First-principles data

r²SCAN predicts that PtBiSb (P2_13, cubic) has a N(E) within ~0.4 eV of E_F of 0.250 states/eV per atom.
HSE gives the (11-20) face of KLi2AsBr6 (R-3, rhombohedral) (10.0 Å thick film) a computed energy band gap of 3.4 eV.
GGA-PBEsol predicts that HfZrAg (P4/nmm, tetragonal) has a N(E) within ~0.4 eV of E_F of 0.898 states/eV per atom.
GGA-PBEsol predicts that Y2FeGa6 (Fm-3m, cubic) has an E_form of -0.6 eV/atom.
GGA-PBEsol predicts that a (0001)-oriented film of calcium metal (film thickness ~13 Å) has an a of 3.841 Å, an average nearest-neighbor distance ⟨d_NN⟩ of 3.825 Å and a thickness between the outermost atoms of 9.449 Å.
r²SCAN+SOC gives ordered Hf0.25Zr1.75N (P3m1, trigonal) (remark: doubtful: it includes the strain energy of another functional's geometry) an energy relative to the composition-weighted average of Hf2N and Zr2N in their P-3m1 forms of -0.057 meV atom⁻¹.
PET-OMat-S (machine-learned potential) gives Pb_In in Yb2Pd2In (P4/mbm, tetragonal) (sublattice concentration 1/6) (remark: doubtful: it relaxed to a cell whose proportions differ from the given one's by over 8%) an energy of substitution of 0.3 eV.
HSEsol gives Si_Al in Ag5Al (Cm, monoclinic) (sublattice concentration 1/6) a N(E) within ~0.4 eV of E_F of 0.225 states/eV per atom.
r²SCAN+rVV10 gives the (100) face of FeCo5Ni2 (I4/mmm, tetragonal) (8.7 Å thick film) a magnetic moment of 1.7 μB/atom.
r²SCAN+rVV10 predicts that the (100) face of Rb2MgHF3 (Immm, orthorhombic) (8.1 Å thick film) has an ionisation energy of 4.6 eV.
r²SCAN gives neutral v_Ag (site 5 of 7) in Au3Ag7In2 (P3m1, trigonal) (48-atom supercell) a N(E) within ~0.4 eV of E_F of 0.310 states/eV per atom.
SevenNet-0 (machine-learned potential) predicts that Te_Sn in antiperovskite Sr3SnO (sublattice concentration 1/8) has an energy of substitution of -1.1 eV.
HSEsol predicts that Ca6Cu2PdAu3 (Cmmm, orthorhombic) has an atomic volume of 23 Å^3/atom.
r²SCAN+D3(BJ)+SOC predicts that Pt2PdAu9 (P4/mmm, tetragonal) has a N(E) within ~0.4 eV of E_F of 0.418 states/eV per atom.
r²SCAN gives the (10-10) face of CoPt5 (P-62m, hexagonal) (8.2 Å thick film) an average nearest-neighbor distance ⟨d_NN⟩ of 2.629 Å, a film thickness t from the outermost nuclear positions of 6.625 Å and a minimum distance between any two atoms of 2.612 Å.
r²SCAN+SOC predicts that the (110) surface of Pd5Zn4Al (P4/mmm) (8.8 Å film) (remark: doubtful) has a N(E) within ~0.2 eV of E_F of 0.290 states/eV per atom.
HSE12s predicts that La3Cu2Zn7 (C2/m, monoclinic) has a computed energy band gap of 0.0 eV.
r²SCAN+SOC gives the (100) face of LaZn4 (Cmcm, orthorhombic) (9.4 Å thick film) a work function φ of 3.9 eV.
r²SCAN predicts that neutral Ir_Co in ScIrCoB2 (I-4m2, tetragonal) (25-atom supercell) has an average outward relaxation of the first-neighbor shell around the defect of 0.056 Å and a maximum atomic displacement in the host lattice of 0.060 Å.
r²SCAN predicts that Se_Ti in MgAgAs-type TiPtGe (sublattice concentration 1/8) has an energy of substitution of 3.3 eV.
HISS gives Ni2Cu3Al2In3 (Cm, monoclinic) (remark: doubtful: it includes the strain energy of another functional's geometry) an energy relative to the composition-weighted average of Ni2Cu3Al5 and Ni2Cu3In5 in their Cm forms of 23.81 meV atom⁻¹.
GGA-PBEsol predicts that NbRh (Pmma, orthorhombic) has a N(E) within ~0.4 eV of E_F of 0.873 states/eV per atom.
r²SCAN predicts that Cd_Cu (site 2 of 3) in copper sesquioxide (Cmmm, orthorhombic) (sublattice concentration 1/12) has an a of 7.711 Å, a lattice constant b of 9.583 Å, a cell length c of 2.817 Å, an average distance from the dopant site to its 4 nearest neighbors of 2.060 Å and a relative change in mean atomic volume of 5.351 %.
r²SCAN predicts that Sr2Pt2Al3 (C2/m, monoclinic) has a N(E) within ~0.4 eV of E_F of 0.397 states/eV per atom, a G_Hill of 40.69 GPa, a Young's modulus E in the Hill approximation of 103.4 GPa, a Poisson's ratio (Voigt–Reuss–Hill average) of 0.271, a longitudinal wave velocity of the polycrystalline aggregate of 4.333 km s⁻¹ and a speed of sound (shear waves, polycrystal) of 2.429 km s⁻¹.
r²SCAN predicts that neutral v_Cr in CrFeIr2 (Pmm2, orthorhombic) (32-atom supercell) (remark: doubtful) has an average outward relaxation of the first-neighbor shell around the defect of -0.044 Å and a maximum atomic displacement in the host lattice of 0.087 Å.
PBEsol+DMFT gives the (110) surface of Ti3Au5 (P4/mmm) (4.8 Å film) a largest persistent d-electron local moment in the paramagnet of 0.882 Bohr magnetons, a maximum equal-time d-shell moment of 1.816 Bohr magnetons and a quasiparticle mass renormalization of 1.816.
r²SCAN predicts that neutral v_Fe (site 1 of 5) in Fe7NiB4 (Amm2, orthorhombic) (36-atom supercell) has an average outward relaxation of the first-neighbor shell around the defect of -0.033 Å and a maximum atomic displacement in the host lattice of 0.127 Å.
r²SCAN+rVV10 gives K2NiCl5 (I4mm, tetragonal) an atomic volume of 26 Å^3/atom.
HSE gives a neutral Ga interstitial in In3GaAl4N8 (P3m1) (48-atom cell, from the pure elements) (remark: doubtful: it includes the strain energy of another functional's geometry) a formation enthalpy of 5.8 eV.
r²SCAN predicts that neutral v_Mg (next to 2 Cu and 10 Mg) in Mg14NbCu (P-6m2, hexagonal) (48-atom supercell) has an average outward relaxation of the first-neighbor shell around the defect of -0.045 Å and a maximum atomic displacement in the host lattice of 0.358 Å.
r²SCAN predicts that Cl substituting for O (2-fold site) in MnHfAs2O8 (I-4m2) (1 in 24) (remark: not the ground state; doubtful) has a computed maximum gap around the Fermi energy of 1.398 eV.
GGA-PBEsol predicts that ordered KNi2Te0.5Se1.5 (Amm2, orthorhombic) has an E_form of -0.5 eV/atom.